DFT results

Ca2AgAuAs2, (11-20) film, about 9 Å thick, with Hg for the outermost Ag by r²SCAN → density of electronic states g(E) within roughly 0.2 eV on either side of the Fermi level 0.360 states/eV per atom
ordered PuAs0.5P0.5 in P4/mmm by HSE06 (remark: doubtful: it includes the strain energy of another functional's geometry) → mixing enthalpy with respect to Fm-3m PuAs and Fm-3m PuP -129.9 meV/atom
ordered In0.25Ga0.75P in P-4m2, neutral phosphorus-on-indium antisite defect (P_In), 32-atom cell by PBE0+SOC (remark: doubtful) → calculated largest Eg near the Fermi energy 1.240 eV
(010)-oriented La5Ag4 surface in C2/m, 6.0 Å film by HSE03 → calculated energy gap 0.00 eV
(110)-oriented ZrW2MoN2 surface in P4mm, 8.5 Å film by HSE06 → density of electronic states g(E) within roughly 0.2 eV on either side of the Fermi level 0.462 states/eV per atom
CaBi2F8, (100) film, about 8 Å thick (on the ordered crystal's own axes) by PBEsol → conduction band minimum below the vacuum level 3.99 eV
WMoAs2Br2 in P3m1 by HSE06+D3(BJ) → calculated largest Eg near the Fermi energy 0.987 eV, calculated energy of the lowest unoccupied state relative to the highest occupied state 0.987 eV
Sc4BiAsSe2 in P2/m, neutral selenium vacancy defect (Vac_Se) (site 2 of 2), 32-atom cell, from the pure elements by HSE06 (remark: doubtful: it includes the strain energy of another functional's geometry) → defect formation energy 4.22 eV
(100)-oriented ordered Ta0.5Nb1.5C surface in Pmn2_1, 7.7 Å film by PET-MAD-S 1.6 (machine-learned potential) → surface energy per unit area 3.36 J/m2
Au5Cu, (010) slab, about 8 Å thick ({11-20} on the underlying hexagonal axes), with Pd for the outermost Au by optPBE-vdW → calculated energy gap 0.00 eV
CsAlTe2 in I4/mcm by PET-MAD-S 1.6 (machine-learned potential) → polycrystalline shear modulus in the Voigt-Reuss-Hill approximation 10.99 GPa, Young's modulus E in the Hill approximation 27.61 GPa, elastic tensor component C11 29.79 GPa, elastic tensor component C12 12.30 GPa, elastic tensor component C13 7.31 GPa, elastic tensor component C33 61.43 GPa
Ca2Ti3O8 in C2/m by HSE06 → calculated energy gap 4.48 eV
HfPdSi in Pnma, Ta substituting for Hf, 1 in 16 by LDA (remark: doubtful: it includes the strain energy of another functional's geometry) → energy of substitution 1.12 eV
TiCoAs in Pnma, zirconium on the titanium site (Zr_Ti), 1 in 8 by HSE06 (remark: doubtful: it includes the strain energy of another functional's geometry) → energy of substitution -0.12 eV
CsSbF4 (cesium tetrafluoroantimonate(III)) in C2, (100) facet, 15.1 Å film by mBEEF → conduction band minimum below the vacuum level 2.36 eV
YSc4N5 in C2/m, (100) surface, 13.9 Å film by PBEsol → calculated energy gap 0.25 eV
Fe3Co in P4/nmm, neutral Fe vacancy (site 1 of 3), 32-atom cell by r²SCAN → density of electronic states g(E) within roughly 0.4 eV on either side of the Fermi level 0.427 states/eV per atom, spin polarisation near the Fermi level -39.98 %, total magnetic moment per cell 77.4 μ_B, maximum local spin moment 3.004 μ_B
(11-20)-oriented Sc4C2F surface in R-3m, 8.2 Å film by HISS → density of electronic states g(E) within roughly 0.2 eV on either side of the Fermi level 0.464 states/eV per atom
Cu2MnGaSe4 in I-42m by r²SCAN → cell length a 5.625 Å, unit cell dimension c 11.17 Å
Sr2Ag3Zn4Sn in P-4m2, neutral silver vacancy defect (Vac_Ag) (4-fold site), 30-atom cell by BEEF-vdW → density of electronic states g(E) within roughly 0.4 eV on either side of the Fermi level 0.451 states/eV per atom
NbMo2SSe5 in Cm by r2SCAN+D3(BJ) → cell length a 17.38 Å, cell length b 3.346 Å, unit cell dimension c 6.595 Å, ρ 6.437 g/cm^3, average nearest-neighbor distance ⟨dNN⟩ 2.494 Å, angle between the a and c axes of the conventional cell 106.8 deg
BaPbFeNbO6 in F-43m by PBEsol+SOC (remark: doubtful: it includes the strain energy of another functional's geometry) → mixing enthalpy with respect to Fm-3m Ba2FeNbO6 and Fm-3m Pb2FeNbO6 -0.401 meV/atom
(010)-oriented Y6Rh5Cu surface in Cmmm, 14.3 Å film by r2SCAN+SOC → work function φ 3.41 eV
(110)-oriented Sc3Zn2Ga surface in P4/mmm, 9.3 Å film by LDA (remark: doubtful: it includes the strain energy of another functional's geometry) → surface energy per unit area 1.54 J/m2
Mn4FeNi5 in C2/m by PBEsol+DMFT → largest screened d-shell local moment in the paramagnetic phase 3.538 μ_B, maximum instantaneous local moment of a d shell 3.690 μ_B
La2ScFeO6 in P-1, neutral lanthanum vacancy defect (Vac_La), 30-atom cell by PBEsol (remark: not the ground state) → total magnetic moment per cell 10 μ_B, maximum local spin moment 2.950 μ_B
HfNbRh6 in P-6m2, Ru substituting for Rh (site 2 of 2), 1 in 18 by HISS → density of electronic states g(E) within roughly 0.4 eV on either side of the Fermi level 0.571 states/eV per atom
SrMgZn in P-6m2 by PBEsol → K0 28 GPa
Sr2AgCuO4 in P4/mmm by LDA → cell volume per atom 13.3 Å³/atom
CoC4N2H4Cl2 in Cmmm, nanosheet, 1 layer by rVV10 → maximum local spin moment 0.880 μ_B
(100)-oriented Cs2AgCuBr6 surface in I4/mmm, 14.8 Å film by PBEsol → VBM depth below vacuum 6.04 eV
(0001)-oriented CmCl3 surface in P6_3/m, 8.2 Å film by HSE06 → VBM depth below vacuum 7.78 eV